## bare Ru(0001), reaction RuO4 → RuO4* (between the inhibitors) at a full inhibitor layer of 1-octanethiol (bound by OctSH → C8H17S* + ½ H2; 5.7 per nm²), 1.57 nm² cell
optB88-vdW//r2SCAN+rVV10 results
remark: not checked against measurements; the adsorbed precursor is ionized, so this holds only at about one per cell; the inhibitors move aside, over an unknown barrier; the top may be a constrained point on the way into the layer
activation barrier (from the adsorbed state): 0.91 eV

## Si(100)-(2×1), with one H on each dimer atom, carrying the product of MoOF4 → MoOF4* (with new covalent bonds, with further changes of bonds), reaction MoF4(μ-O)* + H2 → MoHF3(μ-O)* + HF, 1.18 nm² of surface per supercell
r2SCAN+rVV10 results
remark: not checked against measurements; a higher saddle may lie on the way; other bonds change too; the precursor's own reaction is doubtful; the saddle may be that of another motion
activation barrier (from the adsorbed state): 0.89 eV
transition-state energy (relative to the separated reactants): 0.77 eV
largest barrier from a minimum on the path itself: 1.33 eV

## a-Al₂O₃ slab with 7.2 surface OH per nm², reaction C10H23Si* + H2 → C10H24Si + H* at a full inhibitor layer of (dimethylamino)dimethyl(octyl)silane (bound by SiMe2(nOct)(NMe2) + H* → SiC10H23* + C2H7N; 2.7 per nm²), 1.11 nm² of surface per supercell
ωB97M-V//r2SCAN+rVV10 results
remark: r2SCAN+rVV10 missed its lab check on layers' densities and losses; a lower path may exist; crowded by its periodic images; includes a surface proton's move; one patch of a glass that a learned potential made; other bonds change too; the slab has a lower form
activation barrier (from the adsorbed state): 2.57 eV

## methylated a-SiO₂ (SiOCH model) with 2.8 Si-CH₃ and 1.4 OH per nm², reaction C10H23Si* + H2 → C10H24Si + H* at a full inhibitor layer of (dimethylamino)dimethyl(octyl)silane (bound by SiMe2(nOct)(NMe2) + H* → SiC10H23* + C2H7N; 0.7 per nm²), 1.45 nm² of surface per supercell
rev-vdW-DF2//r2SCAN+rVV10 results
remark: r2SCAN+rVV10 missed its lab check on layers' densities and losses; crowded by its periodic images; one patch of a glass that a learned potential made; the slab may have a lower form
activation barrier (from the adsorbed state): 2.53 eV
transition-state energy (relative to the separated reactants): 2.44 eV

## model native oxide of Mo (amorphous MoO₃, 4.1 OH per nm²) bearing O-MoO₂Br* from O-H* + MoO₂Br₂ → O-MoO₂Br* + HBr, reaction MoO2Br* + H2 → MoHO2* + HBr, 1.46 nm² of surface per supercell
rev-vdW-DF2//r2SCAN+rVV10 results
remark: not checked against measurements; one patch of a glass that a learned potential made; the precursor's own reaction is doubtful
activation barrier (from the adsorbed state): 1.31 eV
transition-state energy (relative to the separated reactants): 1.24 eV
reaction energy (from the separated reactants to the adsorbed products): 1.01 eV
reaction energy (from the separated reactants to the separated products): 1.30 eV
reaction energy (from the separated reactants to the separated products, with the surface annealed): 1.16 eV
desorption energy of the gaseous product: 0.29 eV

## clean (100)-oriented TiN surface, reaction C2H5* → C2H4 + H* at a full inhibitor layer of iodoethane (bound by EtI → C2H5* + I*; 1.7 per nm²), 1.78 nm² of surface per supercell
optB88-vdW//r2SCAN+rVV10 results
remark: r2SCAN+rVV10 missed its lab check on layers' densities and losses
activation barrier: 1.20 eV
reaction energy (to the adsorbed products): 0.84 eV
reaction energy (to the separated products): 1.63 eV
desorption energy of the gaseous product: 0.79 eV

## hydroxylated m-ZrO₂(-111) slab carrying 4.5 bridging OH per nm², reaction O-H* + Ru(cymene)(chd) → O-Ru(cymene)(chd·H)* (Ru(cymene)(chd) = (1,3-cyclohexadiene)(p-cymene)ruthenium), 1.33 nm² of surface per supercell
rev-vdW-DF2//r2SCAN+rVV10 results
remark: r2SCAN+rVV10 missed its lab check on barriers; a lower path may exist; the saddle may be that of another motion
activation barrier (from the adsorbed state): 1.09 eV
transition-state energy (relative to the separated reactants): 0.14 eV

## hydroxylated monoclinic HfO2(-111), with 2.3 terminal OH and 2.3 bridging OH per nm², reaction MoF6 → MoF5* + F*, 1.31 nm² cell
rev-vdW-DF2//r2SCAN+rVV10 results
remark: r2SCAN+rVV10 missed its lab check on barriers; a higher saddle may lie on the way; an unconfirmed saddle; includes a rearrangement of the surface; other bonds change too; the adsorbed and transition states count from slightly different forms of the surface; the adsorbed molecule has a nearly broken bond
activation barrier (from the adsorbed state): 0.76 eV

## OH-terminated wurtzite ZnO(0001) with a bridging hydroxyl density of 5.6 nm⁻², reaction Ru(EtCp)2 → Ru(EtCp)* + EtCp* (Ru(EtCp)2 = bis(ethylcyclopentadienyl)ruthenium), 1.08 nm² of surface per supercell
r2SCAN+rVV10 results
remark: this method missed its lab check on barriers; crowded by its periodic images; the polar slab has an unscreened field; the saddle covers only part of the step
activation barrier (from the adsorbed state): 1.59 eV
transition-state energy (relative to the separated reactants): 0.43 eV

## clean c-TaN(100), distorted, reaction Ru(chd)(CO)3 → RuC9H8O3* (in which its C bonds to the surface's N; Ru(chd)(CO)3 = tricarbonyl(1,3-cyclohexadiene)ruthenium), 1.54 nm² of surface per supercell
rev-vdW-DF2//r2SCAN+rVV10 results
remark: r2SCAN+rVV10 missed its lab check on barriers; a structure isn't fully relaxed; its electronic state is in doubt; the ideal slab's distortion is peculiar to this cell
activation barrier (from the adsorbed state): 1.24 eV
transition-state energy (relative to the separated reactants): -1.49 eV

## amorphous Si3N4 with 4.3 NH2 and 4.3 NH per nm², carrying the product of N-H* + MoCp2H2 → N-MoH2(C5H5)* + CpH, reaction MoH2(C5H5)* + H2 → MoH3(C5H5)* + H* (with that H on an atom that held the fragment), 1.16 nm² of surface per supercell
r2SCAN+rVV10 results
remark: not checked against measurements; includes a rearrangement of the surface; its edge-sharing tetrahedra may be unusually reactive; one patch of a glass that a learned potential made; the slab has a lower form
activation barrier (from the adsorbed state): 0.77 eV

## clean W(110) surface, reaction C2H5S* → C2H4 + SH* at a full inhibitor layer of diethyl disulfide (bound by Et2S2 → 2 C2H5S*; 2.7 per nm²), 1.48 nm² of surface per supercell
rev-vdW-DF2//r2SCAN+rVV10 results
remark: r2SCAN+rVV10 missed its lab check on layers' densities and losses
activation barrier: 1.38 eV
largest barrier from a minimum on the path itself: 2.08 eV

## amorphous WO3 with 4.1 OH per nm² (a model of tungsten's native oxide), carrying the product of O-H* + Mo(NtBu)2(NMe2)2 → O-Mo(NtBu)2(NMe2)* + HNMe2, reaction Mo(NtBu)2(NMe2)* + H2 → MoH(NtBu)(NHtBu)(NMe2)*, 1.46 nm² of surface per supercell
rev-vdW-DF2//r2SCAN+rVV10 results
remark: not checked against measurements; one patch of a glass that a learned potential made; the precursor's own reaction is doubtful
activation barrier (from the adsorbed state): 1.59 eV
transition-state energy (relative to the separated reactants): 1.49 eV
reaction energy (from the separated reactants to the adsorbed products): -0.10 eV

## Ru(0001) surface covered by disordered RuO₂ with 3.8 OH/nm² (Ru native-oxide model), reaction RuCpEt(CO)2 → C9H9O2Ru* + H* (by C-H scission; RuCpEt(CO)2 = dicarbonyl(cyclopentadienyl)(ethyl)ruthenium), 1.57 nm² of surface per supercell
optB88-vdW//r2SCAN+rVV10 results
remark: r2SCAN+rVV10 missed its lab check on barriers; its electronic state is in doubt; one patch of a glass that a learned potential made
activation barrier (from the adsorbed state): 0.65 eV
transition-state energy (relative to the separated reactants): -0.44 eV

## (110)-oriented Mo with a (2×1) superstructure of O in threefold hollows (one O per two surface Mo atoms), reaction C4H9S* → C4H8 + S* + H* at a full inhibitor layer of butanethiol (bound by BuSH → C4H9S* + ½ H2; 5.0 per nm²), 1.82 nm² of surface per supercell
optB88-vdW//r2SCAN+rVV10 results
remark: r2SCAN+rVV10 missed its lab check on layers' densities and losses
activation barrier: 1.35 eV
reaction energy (to the adsorbed products): 0.29 eV
reaction energy (to the separated products): 1.19 eV
desorption energy of the gaseous product: 0.90 eV

## clean Cu(111) surface, reaction [C4H2S]H* + RuO4 → [C4H2S]ORuO2(OH)* at a full inhibitor layer of thiophene (bound by thiophene → C4H3S* + ½ H2; 4.7 per nm²), 1.48 nm² of surface per supercell
r2SCAN+rVV10 results
remark: not checked against measurements; the adsorbed precursor is ionized, so this holds only at about one per cell
activation barrier (from the adsorbed state): 0.71 eV

## Si₀.₅Ge₀.₅(100)-(2×1) with the dangling bond of each dimer atom saturated by one H, reaction Ru(dmbd)(CO)3 → Ru(dmbd)(CO)2* + CO (Ru(dmbd)(CO)3 = tricarbonyl(2,3-dimethylbutadiene)ruthenium), 1.22 nm² of surface per supercell
optB88-vdW//r2SCAN+rVV10 results
remark: r2SCAN+rVV10 missed its lab check on barriers; one random arrangement of the alloy
activation barrier (from the adsorbed state): 1.51 eV
transition-state energy (relative to the separated reactants): 0.79 eV

## 4H-SiC(0001) surface with one OH group bonded to each topmost Si, reaction Mo(PhEt)2 → Mo(PhEt)* + PhEt (Mo(PhEt)2 = bis(ethylbenzene)molybdenum), 0.98 nm² of surface per supercell
optB88-vdW//r2SCAN+rVV10 results
remark: r2SCAN+rVV10 missed its lab check on barriers; a lower path may exist; an electron probably moves on adsorption; crowded by its periodic images; on the hexagonally stacked one of this polytype's two terraces; the path was followed in a higher electronic state; the saddle covers only part of the step; the saddle may be that of another motion
activation barrier (from the adsorbed state): 2.21 eV

## clean (100)-oriented TiC surface, reaction Hf(NMe2)4 → C8H23HfN4* + H* (by C-H scission; Hf(NMe2)4 = tetrakis(dimethylamido)hafnium), 1.21 nm² of surface per supercell
rev-vdW-DF2//r2SCAN+rVV10 results
remark: r2SCAN+rVV10 missed its lab check on barriers
activation barrier (from the adsorbed state): 1.09 eV
transition-state energy (relative to the separated reactants): -1.22 eV

## clean Ta(110) surface, reaction SiMe3(NMe2) → SiMe3* + NMe2* (SiMe3(NMe2) = (dimethylamino)trimethylsilane), 1.23 nm² of surface per supercell
RPBE//r2SCAN+rVV10 results
remark: r2SCAN+rVV10 missed its lab check on barriers; a higher saddle may lie on the way; an unconfirmed saddle
activation barrier (from the adsorbed state): 0.85 eV
transition-state energy (relative to the separated reactants): 1.23 eV

## amorphous Ta2O5 with 4.7 OH per nm², reaction Ru(PhEt)(Et-chd) → RuC8H12* + C8H10* (and then C8H10 leaves to the gas; Ru(PhEt)(Et-chd) = (1-ethyl-1,4-cyclohexadiene)(ethylbenzene)ruthenium), 1.27 nm² cell
HSE06-D3(BJ)//r2SCAN+rVV10 results
remark: r2SCAN+rVV10 missed its lab check on barriers; a lower path may exist; crowded by its periodic images; one patch of a glass that a learned potential made; the saddle may be that of another motion; the slab has a lower form
activation barrier (from the adsorbed state): 1.92 eV
transition-state energy (relative to the separated reactants): 0.22 eV

## Co(0001) at full monolayer H* coverage on fcc sites, reaction MoCl5 → MoCl4* + Cl*, 0.84 nm² of surface per supercell
RPBE//r2SCAN+rVV10 results
remark: r2SCAN+rVV10 missed its lab check on barriers; a structure isn't fully relaxed; the adsorbed molecule has a nearly broken bond; the saddle may be that of another motion
activation barrier (from the adsorbed state): 0.24 eV

## Cu2O(100) with 5.6 bridging OH per nm² (a model of copper's native oxide), carrying the product of O-H* + Ru(EtCp)(NC4H4) → O-Ru(EtCp)* + pyrrole, reaction Ru(EtCp)* + H2 → RuH(EtCp)* + H* (with that H on an atom that held the fragment), 1.43 nm² cell
HSE06-D3(BJ)//r2SCAN+rVV10 results
remark: not checked against measurements; a lower path may exist; the precursor's own reaction is doubtful
activation barrier (from the adsorbed state): 0.79 eV
transition-state energy (relative to the separated reactants): 0.65 eV

## a-InGaZnO₄ slab with 6.9 surface OH per nm², reaction MoF6 → MoF5* + F* (with one of the surface's O pulled off it and onto the Mo), 1.16 nm² of surface per supercell
ωB97M-V//r2SCAN+rVV10 results
remark: r2SCAN+rVV10 missed its lab check on barriers; a lower, reacted state exists; an approximate top, which may be no true saddle; includes a rearrangement of the surface; one patch of a glass that a learned potential made; other bonds change too; the saddle covers only part of the step; the saddle may be that of another motion; the slab has a lower form
activation barrier (from the adsorbed state): -0.06 eV